Within hybrid DFT (HSE06), weberite-type Na$_{2}$NiInF$_{7}$ [Pnma, No. 62] is found to have an electronic permittivity of 2.09, a refractive index of 1.45, a birefringence of 0.014, a reflectance below the gap of 0.033 and an electronic polarisability of 8.89 Å³ per formula unit.